First-principles data

## Ba3Fe2Ge4O14 in C2, no. 5
r2SCAN+U results
remark: without LO-TO splitting
top zone-centre optical mode: 829 cm⁻¹

## Ba4Hf3TiO12 in Amm2, no. 38
DFT-r2SCAN results
remark: signs depend on the cell's orientation
SHG coefficient d33: -2.65 pm/V
SHG coefficient d31: -2.37 pm/V
SHG coefficient d32: -0.14 pm/V

## NaPt3O4 in Pm-3n, no. 223, hole-type charge carriers
r2SCAN + SOC results
remark: The undoped crystal's own electrons and holes change the coefficient by 10 μV/K or more up to 10²¹ per cm³ at 300 K, up to 10²¹ at 600 K and up to 10²¹ at 900 K, and the second set's often at heavier doping and lower temperature too. Those values hang on the overlap, and on giving electrons and holes the same relaxation time. r2SCAN can close a real gap
thermoelectric power (TEP) at 600 K with doping of 1e+18 per cubic centimetre: 8 uV/K
thermoelectric power (TEP) at 600 K with doping of 1e+19 per cubic centimetre: 8 uV/K
thermoelectric power (TEP) at 600 K with doping of 1e+20 per cubic centimetre: 8 uV/K
thermoelectric power (TEP) at 600 K with doping of 1e+21 per cubic centimetre: 3 uV/K

## Y2Mn2O7 in Fd-3m, no. 227
r2SCAN+U results
phonon free energy at 50 K: 71 meV/atom
phonon free energy at 100 K: 70 meV/atom
phonon free energy at 200 K: 63 meV/atom
phonon free energy at 298 K: 49 meV/atom
phonon free energy at 600 K: -28 meV/atom
phonon free energy at 1000 K: -186 meV/atom

## ordered Hf0.5Ti0.5S2 in P2/m, no. 10, 300 K
r2SCAN+rVV10 results
third-order force as a percentage of the second-order force for classical thermal displacements: 17
% of heat-carrying phonon scattering from 4ph processes: 16
off-diagonal contribution to lattice thermal conductivity in percent: 8

## HfSi2O6 in C2/c, no. 15
DFT-r2SCAN results
remark: without LO-TO splitting
top zone-centre optical mode: 1114 cm⁻¹

## SrZn11 in I41/amd
DFT-r2SCAN results
a-axis plasma energy: 4.4 eV
c-axis plasma frequency: 3.9 eV

## Ca2BiIrO8 in Cmmm
r2SCAN + SOC results
remark: The undoped crystal's own electrons and holes change the coefficient by 10 μV/K or more up to 10¹⁹ per cm³ at 600 K and up to 10²⁰ at 900 K, and the second set's often at heavier doping and lower temperature too. Those values hang on the gap, and on giving electrons and holes the same relaxation time. r2SCAN usually makes a gap too narrow. HSE06 gives these bands a gap of 1.25 eV
conductivity-to-relaxation-time ratio (undoped, a direction, 300 K): 0.0013 ×10¹⁸ per Ω m s
conductivity-to-relaxation-time ratio (undoped, a direction, 600 K): 0.28 ×10¹⁸ per Ω m s
conductivity-to-relaxation-time ratio (undoped, a direction, 900 K): 1.7 ×10¹⁸ per Ω m s
intrinsic σ/τ along b at 300 K: 0.00053 ×10¹⁸ per Ω m s
intrinsic σ/τ along b at 600 K: 0.069 ×10¹⁸ per Ω m s
intrinsic σ/τ along b at 900 K: 0.36 ×10¹⁸ per Ω m s

## KSn2(AsO4)3 in R-3c
DFT-r2SCAN results
remark: has imaginary modes
most negative vibrational frequency of the lattice: -87 cm⁻¹
highest lattice vibrational frequency: 1013 cm⁻¹
maximum ωLO(Γ): 1013 cm⁻¹

## AgCd2GaS4 in Pmn21
DFT-r2SCAN results
phonon free energy at 50 K: 33 meV/atom
phonon free energy at 100 K: 27 meV/atom
phonon free energy at 200 K: 6 meV/atom
phonon free energy at 298 K: -26 meV/atom
phonon free energy at 600 K: -166 meV/atom
phonon free energy at 1000 K: -410 meV/atom

## MgZn2Te3 in Cc, no. 9, 300 K
r2SCAN+rVV10 results
lattice thermal conductivity κL in the a direction: 12 W/(m K)
phonon thermal conductivity along b: 11 W/(m K)
c-axis lattice thermal conductivity: 12 W/(m K)

## ZnSi64 in P-43m, no. 215, 600 K
DFT-r2SCAN results
lattice thermal conductivity: 15 W/(m K)
lattice contribution to thermal conductivity in the isotopically pure limit: 15 W/(m K)
lattice thermal conductivity of a polycrystal with 100 nm grains: 8.7 W/(m K)
lattice contribution to the thermal diffusivity: 7.8 mm²/s
heat capacity at constant volume (Cv): 1.95 MJ/(m³ K)
specific-heat-weighted anharmonic phonon linewidth in percent of frequency: 0.97

## AgCuCrF6 in C2/c, no. 15
r2SCAN+U results
first moment of the normalized silver partial phonon density of states: 85 cm⁻¹
first moment of the normalized copper partial phonon density of states: 201 cm⁻¹
first moment of the normalized chromium partial phonon density of states: 332 cm⁻¹
first moment of the normalized fluorine partial phonon density of states: 297 cm⁻¹

## ZnSeO3·H2O in P21/c, no. 14
DFT-HSE06 results
ε∞: 3.03
real part of the refractive index: 1.74
birefringence δ: 0.140
normal-incidence reflectivity from ε∞: 0.073
electronic polarizability: 8.29 Å³ per formula unit

## SiSeS in P21/c
r2SCAN+rVV10 and r2SCAN results
frequency of the strongest IR mode: 378 cm⁻¹
infrared intensity IIR of the strongest IR-active phonon: 353 km/mol
total IR intensity: 961 km/mol
largest ωLO among the polar modes: 599 cm⁻¹

## monoclinic InSe, 600 K
r2SCAN+rVV10 results
lattice thermal conductivity: 2.4 W/(m K)
lattice contribution to thermal conductivity in the isotopically pure limit: 2.4 W/(m K)
lattice thermal conductivity of a polycrystal with 100 nm grains: 1.8 W/(m K)
lattice contribution to the thermal diffusivity: 1.5 mm²/s
heat capacity at constant volume (Cv): 1.54 MJ/(m³ K)
specific-heat-weighted anharmonic phonon linewidth in percent of frequency: 3.6

## KH3PO3F in P21/c, no. 14
DFT-r2SCAN results
average on-site IFC (K): 41 N/m
average on-site IFC (H): 161 N/m
average on-site IFC (P): 996 N/m
average on-site IFC (O): 379 N/m
average on-site IFC (F): 177 N/m

## MgCdTe2 in Pmc21, no. 26
DFT-HSE06 results
ε∞: 5.84
real part of the refractive index: 2.42
birefringence δ: 0.024
normal-incidence reflectivity from ε∞: 0.172
electronic polarizability: 20.0 Å³ per formula unit

## MgInCrO4 in P4122, no. 91, 300 K
r2SCAN+U results
lattice thermal conductivity: 25 W/(m K)
lattice contribution to thermal conductivity in the isotopically pure limit: 25 W/(m K)
lattice thermal conductivity of a polycrystal with 100 nm grains: 11 W/(m K)
lattice contribution to the thermal diffusivity: 9.1 mm²/s
heat capacity at constant volume (Cv): 2.72 MJ/(m³ K)
specific-heat-weighted anharmonic phonon linewidth in percent of frequency: 0.79

## Zn2SiTe4 in I-42m, no. 121, 600 K
r2SCAN+rVV10 results
50% quantile of the κL-weighted phonon frequency distribution for a 100 nm grain size: 36 cm⁻¹
90% quantile of the κL-weighted phonon frequency distribution for a 100 nm grain size: 73 cm⁻¹

## CaCuO2 in Cmcm, no. 63
DFT-r2SCAN results
volume per atom: 12 Å3/atom

## γ-P3N5 in Imm2, no. 44
DFT-r2SCAN results
total (electronic + ionic) dielectric constant: 10
measured: P3N5 (amorphous): static permittivity = 4.4 (film, 298 K, plasma-deposited, independent of frequency)

## ScTaIr2Sb2 in Pmn21, no. 31, hole-type charge carriers
r2SCAN + SOC results
remark: The undoped crystal's own electrons and holes change the coefficient by 10 μV/K or more up to 10¹⁹ per cm³ at 900 K, and the second set's often at heavier doping and lower temperature too. Those values hang on the gap, and on giving electrons and holes the same relaxation time. HSE06 gives these bands a gap of 1.12 eV
thermoelectric power (TEP) at 900 K with doping of 1e+18 per cubic centimetre: 176 uV/K
thermoelectric power (TEP) at 900 K with doping of 1e+19 per cubic centimetre: 412 uV/K
thermoelectric power (TEP) at 900 K with doping of 1e+20 per cubic centimetre: 238 uV/K
thermoelectric power (TEP) at 900 K with doping of 1e+21 per cubic centimetre: 94 uV/K

## Cr2VS4 in Cm, at 600 K
DFT-r2SCAN results
third-order force as a percentage of the second-order force for classical thermal displacements: 23
% of heat-carrying phonon scattering from 4ph processes: 7
off-diagonal contribution to lattice thermal conductivity in percent: 3